DFT results

We ran transition-state theory on r²SCAN+rVV10 with PBEsol's prefactor on a single Rh adatom at an Mn-substituted A-type step of Rh(111), with every second edge atom replaced by Mn (remark: this method missed its lab check on barriers; the adatom is metastable, as it's lower once it enters or rearranges the surface; the added element's arrangement is assumed; the prefactor is assumed, and may be tenfold off) and found that its rate constant k(25 °C) per path for descent of the step by hopping is 0.00056 s⁻¹, its rate constant k(100 °C) per path for descent of the step by hopping is 0.76 s⁻¹, its rate constant k(250 °C) per path for descent of the step by hopping is 2800 s⁻¹ and its rate constant k(400 °C) per path for descent of the step by hopping is 270000 s⁻¹. We ran transition-state theory on PBEsol with r²SCAN+rVV10's prefactor on a single Cu adatom at an A step (with a square microfacet), with Ni in every second site of its edge, of Cu(111) (remark: the same calculation in r2SCAN+rVV10 missed its lab check on barriers; the added element's arrangement is assumed) and found that its rate constant k(25 °C) per path for descent of the step by hopping is 1000 s⁻¹, its rate constant k(100 °C) per path for descent of the step by hopping is 75000 s⁻¹, its rate constant k(250 °C) per path for descent of the step by hopping is 1e+07 s⁻¹ and its rate constant k(400 °C) per path for descent of the step by hopping is 1.6e+08 s⁻¹. We ran transition-state theory on PBEsol on a single ruthenium adatom at a B step with a triangular microfacet on Ru(0001), with Zn in every third edge site (remark: the same calculation in r2SCAN+rVV10 missed its lab check on barriers; functionals disagree on its spin; the added element's arrangement is assumed) and found that its rate constant k(25 °C) per path for descent of the step by hopping is 0.030 s⁻¹, its rate constant k(100 °C) per path for descent of the step by hopping is 19 s⁻¹, its rate constant k(250 °C) per path for descent of the step by hopping is 31000 s⁻¹ and its rate constant k(400 °C) per path for descent of the step by hopping is 1.8e+06 s⁻¹. We ran transition-state theory on r²SCAN+rVV10 on an isolated Ir adatom at an Zn-alloyed B-type step edge on Ir(111) (Zn in alternate edge sites) (remark: this method missed its lab check on barriers; the adatom is metastable, as it's lower once it enters or rearranges the surface; the added element's arrangement is assumed) and found that its rate constant k(25 °C) per path for descent of the step by hopping is 1.8e-07 s⁻¹, its rate constant k(100 °C) per path for descent of the step by hopping is 0.0012 s⁻¹, its rate constant k(250 °C) per path for descent of the step by hopping is 27 s⁻¹ and its rate constant k(400 °C) per path for descent of the step by hopping is 7000 s⁻¹.